Crystal & System & Method & Remark & log10 of the site-normalized forward rate constant in s⁻¹ at unit coverages, 200 °C & log10 of the site-normalized forward rate constant in s⁻¹ at unit coverages, 300 °C & log10 of the site-normalized forward rate constant in s⁻¹ at unit coverages, 400 °C & log10 of the reverse rate constant in s⁻¹ at 300 °C, per site at unit coverages \\
\hline
ALD surface step CH$_3$CH$_2$OH* + Cl* → CH$_3$CH$_2$O* + HCl* on Ru(0001) with 5.9 nm⁻² of preadsorbed Cl & 1.02 nm² cell & harmonic transition-state theory on optB88-vdW//rev-vdW-DF2 & the same calculation in rev-vdW-DF2 missed its lab check on clean surfaces' barriers & -5.8 & -2.7 & -0.5 & 5.7 \\